Relaxed structures from a DFT study of Mn on Al's site at the Al core of the 30° Shockley partial in AlAs (F-43m)

They can include metastable forms and reference structures, such as a clean host or a free molecule. Learned potentials proposed many of the starting structures, and made any amorphous part.

The defect in the dipole's cell (Al287As288Mn, charge +3, net moment 5 μB), relaxed in r2SCAN:
576
Lattice="21.4726 -19.6914 0.9582 20.3661 19.6914 -0.876 0 0 16.0645" pbc="T T T"
As 12.512 9.407 -0.368
Al 14.847 10.221 -0.261
Al 28.767 10.238 -0.316
As 14.87 12.693 -0.253
As 17.217 6.141 -0.198
As 24.184 6.135 -0.155
Al 19.538 6.953 -0.162
Al 26.485 6.966 -0.205
As 19.511 9.411 -0.191
As 26.462 9.414 -0.229
Al 21.83 10.225 -0.182
As 21.832 12.684 -0.162
Al 17.206 13.505 -0.178
Al 24.146 13.501 -0.187
As 21.943 2.855 -0.065
Al 17.286 3.686 -0.124
Al 24.241 3.682 -0.077
As 17.265 15.972 -0.11
As 24.168 15.958 -0.121
Al 19.606 16.805 -0.077
Al 15.242 0.415 0.048
As 12.997 -0.461 0.128
As 19.772 -0.414 0.068
As 26.739 -0.426 0.109
Al 22.078 0.402 0.068
As 24.583 -3.698 0.224
Al 19.905 -2.869 0.179
Al 29.011 0.45 0.163
Al 13.018 -2.922 0.277
Al 26.901 -2.886 0.278
As 29.337 -6.972 0.404
As 31.696 -3.623 0.434
Al 10.744 -6.303 0.455
Al 31.663 -6.122 0.5
As 10.78 -3.895 0.462
As 8.403 -7.015 0.584
Al 6.102 -2.902 0.696
Al 34.079 -2.884 0.748
As 6.147 -0.431 0.834
Al 3.909 0.442 0.931
As 34.361 -0.444 0.963
As 41.255 -0.421 1.019
Al 38.961 0.419 1.058
As 4.237 2.883 1.186
Al 6.6 3.679 1.262
Al 34.573 3.815 1.42
As 6.653 6.139 1.37
As 34.609 6.244 1.481
Mn 32.276 0.637 1.637
Al 9 6.918 1.558
Al 11.344 10.239 1.619
As 9.595 -0.615 1.747
As 11.442 2.815 1.665
As 32.28 3.082 1.667
As 13.707 6.133 1.716
Al 29.945 7.029 1.678
As 29.94 9.465 1.681
Al 13.765 3.674 1.791
As 27.658 6.163 1.798
Al 16.037 6.95 1.794
As 16.02 9.413 1.76
As 22.99 9.408 1.824
Al 18.347 10.226 1.813
Al 25.301 10.226 1.787
As 18.362 12.689 1.831
As 25.296 12.679 1.806
As 18.46 2.861 1.909
As 25.41 2.858 1.939
Al 20.772 3.679 1.93
Al 27.688 3.714 1.875
As 20.706 6.134 1.856
Al 23.018 6.953 1.851
Al 20.687 13.507 1.854
As 20.737 15.969 1.924
Al 23.06 16.803 1.912
Al 21.087 -15.982 2.134
As 16.314 -0.414 2.111
As 23.259 -0.425 2.09
Al 11.787 0.401 2.054
Al 18.617 0.41 2.075
Al 25.552 0.406 2.092
As 18.764 -16.815 2.158
As 21.146 -13.525 2.226
Al 23.473 -12.71 2.243
As 21.083 -3.69 2.195
Al 16.443 -2.869 2.214
Al 23.395 -2.88 2.212
As 30.155 -0.435 2.199
Al 16.555 -12.656 2.279
As 23.49 -10.25 2.279
As 16.541 -10.212 2.316
Al 18.857 -9.406 2.275
Al 25.817 -9.446 2.33
As 18.827 -6.954 2.266
As 25.806 -6.983 2.311
Al 14.184 -6.157 2.343
Al 21.143 -6.146 2.256
As 14.143 -3.702 2.305
As 28.094 -3.716 2.312
Al 28.131 -6.179 2.388
Al 9.564 -3.015 2.387
Al 30.407 -2.873 2.375
As 30.493 -10.293 2.478
Al 11.894 -9.434 2.454
As 11.882 -6.993 2.487
As 32.835 -6.967 2.531
Al 7.239 -6.205 2.604
Al 35.177 -6.183 2.707
As 7.253 -3.757 2.655
Al 7.496 0.412 2.724
As 35.231 -3.71 2.77
Al 37.585 -2.891 2.86
As 2.836 -0.425 2.946
As 37.774 -0.424 3.045
Al 0.55 0.422 2.985
Al 35.507 0.456 3.001
As 7.82 2.819 3.257
As 35.682 2.897 3.378
Al 33.439 7.019 3.512
Al 10.19 3.582 3.606
As 10.181 6.066 3.595
As 12.512 9.404 3.649
Al 31.091 3.834 3.656
As 31.111 6.257 3.678
Al 12.511 6.926 3.701
Al 28.774 10.257 3.702
As 14.947 2.855 3.84
As 17.211 6.133 3.819
Al 26.489 6.974 3.808
As 19.512 9.41 3.825
As 26.468 9.424 3.787
Al 14.846 10.219 3.757
Al 21.832 10.228 3.834
As 14.869 12.691 3.765
Al 17.203 13.502 3.838
Al 24.161 13.512 3.828
As 28.855 2.891 3.885
Al 17.276 3.675 3.896
Al 24.244 3.686 3.936
As 24.188 6.139 3.861
Al 19.534 6.95 3.855
As 21.843 12.69 3.853
As 17.258 15.968 3.906
As 24.214 15.975 3.894
Al 19.594 16.8 3.94
As 21.948 2.858 3.951
As 22.224 -16.812 4.136
As 19.804 -0.419 4.081
As 26.695 -0.432 4.142
Al 15.089 0.408 4.085
Al 22.098 0.405 4.084
Al 28.954 0.444 4.107
Al 17.633 -15.967 4.18
Al 24.559 -15.985 4.159
Al 19.999 -12.694 4.242
As 17.612 -3.693 4.219
As 24.576 -3.702 4.242
Al 19.917 -2.873 4.196
As 12.751 -0.428 4.19
As 17.679 -13.512 4.272
As 24.627 -13.527 4.254
Al 26.962 -12.72 4.327
As 20.005 -10.237 4.28
Al 15.381 -9.415 4.337
Al 22.328 -9.426 4.284
As 15.357 -6.967 4.335
As 22.307 -6.967 4.273
Al 24.629 -6.163 4.305
Al 17.666 -6.146 4.276
Al 12.96 -2.881 4.297
Al 26.893 -2.891 4.286
As 26.991 -10.255 4.351
As 13.071 -10.241 4.427
As 29.333 -6.973 4.418
As 31.677 -3.635 4.426
Al 29.326 -9.453 4.463
Al 10.689 -6.14 4.479
Al 31.661 -6.134 4.511
As 10.646 -3.653 4.492
As 8.395 -6.988 4.602
Al 6.174 -2.901 4.708
Al 34.039 -2.901 4.76
As 6.429 -0.436 4.803
Al 4.089 0.411 4.921
As 34.292 -0.413 5
As 41.209 -0.426 5.043
Al 38.93 0.428 5.075
As 4.266 2.866 5.194
Al 6.617 3.669 5.261
Al 34.601 3.789 5.418
As 6.662 6.133 5.374
Al 32.229 0.67 5.531
As 34.595 6.22 5.501
Al 9.005 6.919 5.568
Al 11.345 10.24 5.634
As 11.399 2.785 5.706
As 32.274 3.047 5.662
As 13.696 6.115 5.736
Al 29.94 7.032 5.694
As 29.938 9.466 5.697
Al 13.742 3.649 5.817
As 27.654 6.165 5.815
Al 16.029 6.94 5.811
As 16.017 9.405 5.775
As 22.989 9.406 5.84
Al 18.345 10.222 5.828
Al 25.299 10.222 5.803
As 18.363 12.687 5.845
As 25.292 12.673 5.827
As 18.464 2.861 5.922
Al 20.775 3.679 5.944
Al 27.683 3.718 5.878
As 20.707 6.134 5.871
Al 23.018 6.952 5.865
Al 20.688 13.507 5.866
As 20.741 15.97 5.932
Al 23.064 16.808 5.915
As 25.406 2.86 5.957
As 16.331 -0.421 6.065
As 23.249 -0.425 6.122
Al 18.627 0.409 6.061
Al 25.537 0.409 6.123
As 18.755 -16.809 6.174
Al 21.081 -15.977 6.152
As 21.144 -13.52 6.242
As 21.081 -3.692 6.219
Al 16.442 -2.874 6.214
Al 23.394 -2.881 6.232
As 30.196 -0.414 6.162
Al 16.547 -12.67 6.295
Al 23.469 -12.7 6.26
As 16.535 -10.223 6.338
As 23.492 -10.241 6.295
Al 18.853 -9.412 6.294
Al 25.821 -9.437 6.348
As 18.824 -6.959 6.288
As 25.814 -6.971 6.327
Al 14.188 -6.163 6.342
Al 21.141 -6.149 6.276
As 14.144 -3.71 6.282
As 28.109 -3.692 6.326
Al 11.662 0.387 6.272
Al 11.894 -9.44 6.434
As 11.884 -7 6.433
Al 28.142 -6.166 6.403
Al 30.439 -2.889 6.385
As 30.495 -10.292 6.492
As 32.835 -6.965 6.547
Al 7.234 -6.216 6.635
Al 9.538 -3.011 6.625
Al 35.176 -6.178 6.719
As 7.232 -3.772 6.71
As 35.224 -3.696 6.779
Al 37.585 -2.895 6.875
As 2.857 -0.416 6.895
Al 7.369 0.436 6.944
Al 0.561 0.422 6.96
As 37.753 -0.425 7.061
Al 35.496 0.476 7.064
As 9.543 -0.607 7.248
As 7.783 2.854 7.293
As 35.679 2.906 7.404
Al 33.438 7.035 7.529
Al 10.168 3.601 7.636
As 10.174 6.08 7.613
Al 31.084 3.813 7.695
As 31.12 6.238 7.682
Al 12.508 6.93 7.717
As 12.513 9.408 7.664
Al 28.766 10.239 7.721
As 17.217 6.14 7.834
Al 26.482 6.967 7.827
As 19.511 9.41 7.841
As 26.461 9.414 7.805
Al 14.847 10.223 7.77
Al 21.83 10.225 7.85
As 14.87 12.697 7.777
Al 24.147 13.5 7.845
As 14.969 2.856 7.853
As 28.847 2.899 7.899
Al 17.286 3.685 7.909
As 24.182 6.136 7.879
Al 19.538 6.952 7.87
As 21.833 12.683 7.87
Al 17.207 13.505 7.852
As 17.266 15.974 7.919
As 24.17 15.957 7.91
As 21.942 2.855 7.97
Al 24.24 3.684 7.955
Al 19.607 16.805 7.953
As 22.23 -16.812 8.145
As 19.769 -0.415 8.105
As 26.74 -0.428 8.144
Al 15.242 0.415 8.081
Al 22.074 0.403 8.108
Al 28.999 0.467 8.133
Al 17.639 -15.965 8.199
Al 24.567 -15.987 8.163
As 17.595 -3.686 8.237
Al 19.904 -2.87 8.213
As 12.997 -0.462 8.16
As 17.677 -13.512 8.289
As 24.63 -13.528 8.261
Al 19.999 -12.693 8.259
Al 26.968 -12.729 8.337
As 20.008 -10.237 8.297
Al 22.33 -9.424 8.302
As 22.313 -6.965 8.289
Al 24.635 -6.159 8.322
Al 17.656 -6.142 8.294
As 24.586 -3.696 8.257
Al 13.017 -2.923 8.31
Al 26.904 -2.889 8.305
As 26.994 -10.259 8.365
As 13.052 -10.214 8.443
Al 15.371 -9.409 8.354
As 15.341 -6.958 8.353
As 29.335 -6.971 8.434
As 31.683 -3.634 8.449
Al 29.327 -9.455 8.478
Al 10.744 -6.304 8.488
Al 31.663 -6.138 8.529
As 10.78 -3.895 8.495
As 8.402 -7.015 8.62
Al 6.103 -2.901 8.728
Al 34.047 -2.906 8.785
As 6.149 -0.43 8.865
As 34.292 -0.418 9.04
As 41.243 -0.419 9.048
Al 3.913 0.443 8.961
Al 38.947 0.425 9.086
As 4.239 2.884 9.217
Al 6.601 3.68 9.294
Al 34.602 3.799 9.446
As 6.654 6.14 9.402
As 34.596 6.227 9.514
Al 32.254 0.671 9.63
Al 9.001 6.919 9.59
As 11.442 2.815 9.697
As 32.278 3.049 9.695
As 13.707 6.133 9.748
Al 29.948 7.016 9.711
As 29.942 9.454 9.713
Al 11.345 10.239 9.652
As 9.596 -0.614 9.78
Al 13.765 3.674 9.824
As 27.657 6.163 9.831
Al 16.037 6.949 9.826
As 16.021 9.412 9.789
Al 18.348 10.225 9.844
Al 25.299 10.226 9.821
As 25.296 12.679 9.839
As 18.459 2.861 9.942
Al 27.684 3.718 9.908
As 20.705 6.135 9.889
Al 23.016 6.954 9.884
As 22.989 9.408 9.857
As 18.363 12.688 9.861
Al 20.688 13.507 9.885
Al 23.062 16.803 9.942
As 25.41 2.858 9.972
Al 20.772 3.68 9.964
As 20.739 15.969 9.953
As 16.312 -0.415 10.145
As 23.269 -0.423 10.125
Al 11.787 0.401 10.087
Al 18.614 0.41 10.11
Al 25.564 0.408 10.131
As 18.759 -16.811 10.19
Al 21.087 -15.98 10.165
As 21.085 -3.69 10.229
Al 16.442 -2.87 10.247
Al 23.399 -2.879 10.247
As 30.202 -0.413 10.19
As 21.145 -13.522 10.257
Al 16.549 -12.667 10.312
Al 23.474 -12.706 10.275
As 16.536 -10.221 10.348
As 23.494 -10.245 10.311
Al 18.854 -9.411 10.308
As 18.826 -6.957 10.298
As 25.816 -6.971 10.344
Al 21.143 -6.146 10.289
As 14.143 -3.704 10.337
As 28.113 -3.691 10.346
Al 25.822 -9.438 10.363
Al 14.183 -6.16 10.375
Al 28.144 -6.166 10.421
Al 9.564 -3.014 10.419
Al 30.443 -2.892 10.412
As 30.494 -10.291 10.51
Al 11.895 -9.44 10.486
As 11.882 -6.998 10.519
As 32.836 -6.965 10.565
Al 7.237 -6.202 10.636
Al 35.179 -6.181 10.736
As 7.252 -3.755 10.688
As 35.23 -3.7 10.799
Al 7.497 0.412 10.755
Al 37.59 -2.894 10.891
As 2.839 -0.424 10.973
Al 0.555 0.424 11.008
As 37.763 -0.424 11.071
Al 35.507 0.48 11.096
As 7.82 2.82 11.289
As 35.681 2.913 11.428
Al 10.19 3.582 11.638
As 10.182 6.066 11.627
Al 33.445 7.013 11.553
Al 31.087 3.808 11.738
As 31.122 6.231 11.703
Al 12.511 6.926 11.734
As 12.512 9.405 11.682
Al 28.773 10.257 11.73
Al 26.487 6.973 11.844
As 26.468 9.423 11.819
Al 14.847 10.218 11.786
As 14.87 12.688 11.792
As 14.946 2.855 11.872
As 28.85 2.895 11.923
Al 17.275 3.675 11.929
As 17.21 6.134 11.851
As 24.187 6.139 11.893
Al 19.533 6.951 11.888
As 19.511 9.411 11.858
Al 21.831 10.229 11.867
As 21.842 12.691 11.886
Al 17.205 13.501 11.868
Al 24.16 13.513 11.861
As 17.262 15.967 11.935
As 24.213 15.976 11.926
As 21.949 2.858 11.983
Al 24.246 3.687 11.972
Al 19.598 16.799 11.969
As 19.806 -0.418 12.113
Al 15.088 0.408 12.118
Al 22.101 0.406 12.117
As 22.225 -16.81 12.166
Al 17.641 -15.961 12.217
Al 24.56 -15.983 12.189
Al 19.917 -2.873 12.228
As 12.75 -0.429 12.223
As 26.744 -0.428 12.165
Al 29.006 0.465 12.173
As 17.677 -13.508 12.306
As 24.628 -13.525 12.285
Al 20 -12.691 12.275
As 20.007 -10.234 12.313
Al 22.33 -9.423 12.316
As 22.312 -6.963 12.305
Al 24.635 -6.158 12.339
Al 17.666 -6.147 12.309
As 17.612 -3.693 12.251
As 24.586 -3.695 12.274
Al 12.959 -2.881 12.329
Al 26.907 -2.889 12.328
Al 26.963 -12.718 12.358
As 26.993 -10.252 12.383
Al 15.381 -9.418 12.37
As 15.356 -6.969 12.367
As 13.071 -10.246 12.459
Al 29.328 -9.45 12.495
As 29.337 -6.967 12.453
Al 10.688 -6.14 12.51
Al 31.666 -6.134 12.548
As 10.645 -3.654 12.524
As 31.688 -3.63 12.472
As 8.394 -6.988 12.632
Al 6.173 -2.9 12.741
Al 34.055 -2.901 12.807
As 6.429 -0.435 12.834
Al 4.089 0.412 12.951
As 34.307 -0.416 13.066
As 41.223 -0.426 13.063
Al 38.95 0.432 13.096
As 4.266 2.867 13.225
Al 6.617 3.669 13.293
As 6.663 6.133 13.406
Al 34.606 3.796 13.483
As 34.598 6.226 13.544
Al 9.004 6.919 13.599
Al 32.285 0.671 13.733
As 11.399 2.785 13.738
As 32.282 3.053 13.735
Al 29.941 7.03 13.721
As 29.938 9.465 13.72
Al 11.344 10.242 13.667
Al 13.742 3.649 13.85
As 13.696 6.115 13.768
As 27.656 6.161 13.846
Al 16.028 6.941 13.843
As 16.016 9.406 13.807
Al 25.299 10.223 13.835
Al 27.688 3.714 13.937
As 20.706 6.135 13.903
Al 23.018 6.953 13.899
As 22.988 9.406 13.872
Al 18.345 10.223 13.861
As 18.361 12.687 13.878
As 25.291 12.674 13.859
Al 20.687 13.508 13.899
Al 23.063 16.808 13.947
As 18.464 2.862 13.953
As 25.41 2.858 13.988
Al 20.775 3.68 13.976
As 20.739 15.971 13.964
As 16.331 -0.42 14.097
As 23.263 -0.424 14.145
Al 18.627 0.41 14.092
As 18.758 -16.806 14.207
Al 21.084 -15.975 14.183
As 21.084 -3.69 14.249
Al 16.442 -2.874 14.245
As 30.211 -0.409 14.226
Al 25.557 0.408 14.151
As 21.146 -13.518 14.274
Al 16.55 -12.666 14.334
Al 23.471 -12.699 14.292
As 23.493 -10.24 14.327
Al 18.854 -9.41 14.327
As 18.825 -6.957 14.32
Al 21.142 -6.147 14.308
As 14.144 -3.71 14.314
Al 23.397 -2.879 14.264
Al 11.661 0.388 14.304
As 16.537 -10.22 14.372
Al 25.822 -9.435 14.381
As 25.817 -6.969 14.36
Al 14.188 -6.163 14.374
Al 28.145 -6.163 14.44
As 28.118 -3.688 14.366
Al 30.452 -2.887 14.441
As 30.495 -10.292 14.523
Al 11.894 -9.44 14.466
As 11.884 -7 14.463
As 32.835 -6.964 14.583
Al 7.234 -6.216 14.665
Al 35.18 -6.186 14.749
As 7.231 -3.771 14.742
Al 9.537 -3.011 14.657
As 35.238 -3.715 14.809
Al 37.592 -2.894 14.907
As 2.859 -0.416 14.926
Al 0.564 0.423 14.991
Al 7.367 0.436 14.977
As 37.808 -0.429 15.077
Al 35.555 0.456 15.123
As 9.541 -0.607 15.281
As 7.781 2.854 15.325
As 35.688 2.9 15.455
As 10.174 6.079 15.645
Al 33.434 7.044 15.572
Al 10.167 3.601 15.668
As 31.113 6.262 15.709
Al 12.508 6.93 15.75
Al 31.095 3.839 15.78
As 14.969 2.857 15.885
As 28.86 2.89 15.94
As 22.23 -16.812 16.176
Al 17.637 -15.964 16.237
Al 24.567 -15.987 16.195
As 17.683 -13.51 16.324
As 24.63 -13.528 16.293
Al 20.002 -12.692 16.292
As 20.009 -10.236 16.329
Al 22.331 -9.424 16.334
As 22.312 -6.966 16.321
Al 17.657 -6.139 16.326
As 17.595 -3.684 16.268
Al 26.968 -12.729 16.368
As 26.994 -10.26 16.397
Al 15.373 -9.404 16.387
As 15.343 -6.954 16.385
Al 24.633 -6.159 16.354
As 13.053 -10.205 16.475
Al 29.328 -9.454 16.51
